Simulation summary

| formula | symmetry | case | theory | result |
|---|---|---|---|---|
| SrCaLaCu₂ZnSi₃ (101̄3) surface | P6₃mc, #186 | - | DFT-r2SCAN | surface energy per unit area 1.16 J m⁻² |
| Li3FeO4 | I-43m | element: O | r²SCAN+U | surface V_O formation energy 0.95 eV |
| Ba₂Ca₁₃Pt₆In₃ | C2/m, #12 | - | DFT-r2SCAN | ρ 5.52 g/cm^3; ΔE vs. competing phases 22 meV atom⁻¹; E_coh 3.77 eV per atom; electronic DOS g(EF) 0.36 per eV per atom |
| Mg₂GaSbO₆ | R3, #146 | - | r²SCAN+rVV10 | enthalpy of formation -2.35 eV per atom |
| ZrTeO₅ | C2/c, #15 | - | DFT-r2SCAN | V/N 12.7 Å3/atom |
| BaPb₂S₃ (110) surface | Immm, #71 | - | r²SCAN+rVV10 | surface energy per unit area 0.45 J m⁻² |
| HfTi3GeSi7 | P-1 | - | DFT-r2SCAN | bulk modulus 143 GPa |
| Mn₅O₈ | C2/m, #12 | - | r²SCAN+U | bulk modulus 157 GPa |
| Co₂Si₃P | Pn3̄m, #224 | - | DFT-r2SCAN | V/N 12.4 Å3/atom |
| Zr₂B₃H | R3̄m, #166 | - | DFT-r2SCAN | ρ 5.99 g/cm^3; E_coh 6.33 eV per atom; electronic DOS g(EF) 0.112 per eV per atom |
| Co₅NbTe₄ | Cm, #8 | - | DFT-r2SCAN | calculated energy band gap 0.12 eV |
| kesterite Cu₂ZnGeTe₄ | - | - | DFT-HSE06 | calculated lowest direct bandgap 0.76 eV; bandgap calculated with spin–orbit coupling (SOC) 0.33 eV |